DFT results

the BaF2 (110)/ScVO4 (100) heterojunction was studied in r2SCAN+rVV10 with HSE06 band edges, where its valence offset (film less substrate) equals -1.71 eV and its conduction offset (film less substrate) equals 2.99 eV.
the MoO3 (100)/La2TiO5 (100) heterojunction, lattice match 2 was studied in r2SCAN+rVV10 with HSE06 band edges, where its valence offset (film less substrate) equals -0.0432 eV and its conduction offset (film less substrate) equals -1.93 eV.
Within r2SCAN+rVV10 with HSE06 band edges, the AlN (10-10)/AgAlO2 (11-20) heterojunction is found to have a valence offset (film less substrate) of -0.0403 eV and a conduction offset (film less substrate) of 2.73 eV.
the cubic ZrO2 (110)/MgSe2 (110) heterojunction was studied in r2SCAN+rVV10 with HSE06 band edges, where its valence offset (film less substrate) equals -2.44 eV and its conduction offset (film less substrate) equals -0.115 eV.
the PbF2 (111)/RbHoS2 (0001) heterojunction was studied in r2SCAN+rVV10 with HSE06 band edges (remark: 4f levels left out), where its valence offset (film less substrate) equals -4.91 eV and its conduction offset (film less substrate) equals -2.64 eV.
Within r2SCAN+rVV10 with HSE06 band edges, the NaCl (110)/LaAsTe (001) heterojunction is found to have a valence offset (film less substrate) of -4.29 eV and a conduction offset (film less substrate) of 1.94 eV.
Within r2SCAN+rVV10 with HSE06 band edges, the MgI2 (0001)/K2HgO2 (110) heterojunction is found to have a valence offset (film less substrate) of -1.40 eV and a conduction offset (film less substrate) of -0.553 eV.
the LiH (100)/LaCuO2 (01-12) heterojunction was studied in r2SCAN+rVV10 with HSE06 band edges, where its valence offset (film less substrate) equals 0.389 eV and its conduction offset (film less substrate) equals 0.535 eV.
Fm-3m KCl(100) on R-3m KPrS2(10-14) was studied in r2SCAN+rVV10 with HSE06 band edges (remark: 4f levels left out), where its valence offset (film less substrate) equals -2.50 eV and its conduction offset (film less substrate) equals 1.02 eV.
Within r2SCAN+rVV10 with HSE06 band edges, the CuBS2 (101)/InBO3 (10-11) heterojunction is found to have a valence offset (film less substrate) of 2.90 eV and a conduction offset (film less substrate) of 0.877 eV.
Within r2SCAN+rVV10 with HSE06 band edges, the PbF2 (110)/ZnTe (110) heterojunction is found to have a valence offset (film less substrate) of -3.08 eV and a conduction offset (film less substrate) of 0.318 eV.
the SrTe (100)/CsPbF3 (100) heterojunction was studied in r2SCAN+rVV10 with HSE06 band edges, where its valence offset (film less substrate) equals 1.80 eV and its conduction offset (film less substrate) equals 1.23 eV.
Within r2SCAN+rVV10 with HSE06 band edges, Pm-3m SrTiO3(100) on P-4m2 AlGaAs2(100) [zincblende (110)], fit 4 is found to have a valence offset (film less substrate) of -2.55 eV and a conduction offset (film less substrate) of -0.969 eV.
the NaF (100)/Ca4Sb2O (001) heterojunction was studied in r2SCAN+rVV10 with HSE06 band edges, where its valence offset (film less substrate) equals -5.75 eV and its conduction offset (film less substrate) equals 1.73 eV.
Within r2SCAN+rVV10 with HSE06 band edges, the MoO3 (100)/cubic CdS (100) heterojunction is found to have a valence offset (film less substrate) of -1.89 eV and a conduction offset (film less substrate) of -0.796 eV.
Within r2SCAN+rVV10 with HSE06 band edges, the Si (100)/OsP2 (010) heterojunction, lattice match 3 is found to have a valence offset (film less substrate) of 0.922 eV and a conduction offset (film less substrate) of 0.661 eV.
Within r2SCAN+rVV10 with HSE06 band edges, the NaBiO3 (0001)/BaSb2O6 (11-20) heterojunction is found to have a valence offset (film less substrate) of 0.797 eV and a conduction offset (film less substrate) of -1.43 eV.
Within r2SCAN+rVV10 with HSE06 band edges, the La2SiO5 (010)/MgSe2 (100) heterojunction is found to have a valence offset (film less substrate) of -1.92 eV and a conduction offset (film less substrate) of 1.66 eV.
Pnnm RuP2(101) on P42/nmc HfO2(001) was studied in r2SCAN+rVV10 with HSE06 band edges, where its valence offset (film less substrate) equals 4.06 eV and its conduction offset (film less substrate) equals -1.20 eV.
Within r2SCAN+rVV10 with HSE06 band edges, the AlN (10-10)/Na3P (10-11) heterojunction is found to have a valence offset (film less substrate) of -1.17 eV and a conduction offset (film less substrate) of 3.32 eV.
Within r2SCAN+rVV10 with HSE06 band edges, the KMgF3 (100)/Ba2ZnN2 (001) heterojunction is found to have a valence offset (film less substrate) of -6.26 eV and a conduction offset (film less substrate) of 2.35 eV.
the rhombohedral Al2O3 (01-12)/SrCN2 (11-20) heterojunction was studied in r2SCAN+rVV10 with HSE06 band edges, where its valence offset (film less substrate) equals -1.48 eV and its conduction offset (film less substrate) equals 2.31 eV.
the InP (110)/orthorhombic SrZrO3 (001) heterojunction was studied in r2SCAN+rVV10 with HSE06 band edges, where its valence offset (film less substrate) equals 2.93 eV and its conduction offset (film less substrate) equals -0.987 eV.
Within r2SCAN+rVV10 with HSE06 band edges, the CdZnTe2 (100) [zincblende (110)]/trigonal Si3N4 (10-10) heterojunction is found to have a valence offset (film less substrate) of 0.954 eV and a conduction offset (film less substrate) of -3.66 eV.
Within r2SCAN+rVV10 with HSE06 band edges, the ZnGeP2 (110)/Ba2TiO4 (10-1) heterojunction is found to have a valence offset (film less substrate) of 3.45 eV and a conduction offset (film less substrate) of -0.443 eV.
Within r2SCAN+rVV10 with HSE06 band edges, the cubic CdS (110)/Ba2BiSbO6 (11-20) heterojunction is found to have a valence offset (film less substrate) of 0.0677 eV and a conduction offset (film less substrate) of -0.524 eV.
the NaF (100)/CdO (100) heterojunction was studied in r2SCAN+rVV10 with HSE06 band edges, where its valence offset (film less substrate) equals -3.60 eV and its conduction offset (film less substrate) equals 4.36 eV.
the MgAl2O4 (100)/LiCoO2 (10-14) heterojunction was studied in r2SCAN+rVV10 with HSE06 band edges, where its valence offset (film less substrate) equals -4.46 eV and its conduction offset (film less substrate) equals -1.45 eV.
Within r2SCAN+rVV10 with HSE06 band edges, the Cs2HgO2 (110)/hexagonal GaN (11-20) heterojunction is found to have a valence offset (film less substrate) of -0.299 eV and a conduction offset (film less substrate) of -0.0904 eV.
Fm-3m RbF(100) on P-4m2 Si3Ge(110) [diamond structure (100)] was studied in r2SCAN+rVV10 with HSE06 band edges, where its valence offset (film less substrate) equals -6.10 eV and its conduction offset (film less substrate) equals 0.819 eV.
Within r2SCAN+rVV10 with HSE06 band edges, the Y6WO12 (10-11)/HfSe3 (001) heterojunction is found to have a valence offset (film less substrate) of -1.21 eV and a conduction offset (film less substrate) of 2.38 eV.
Within r2SCAN+rVV10 with HSE06 band edges, the KCl (100)/CuAlS2 (110) heterojunction is found to have a valence offset (film less substrate) of -2.80 eV and a conduction offset (film less substrate) of 0.661 eV.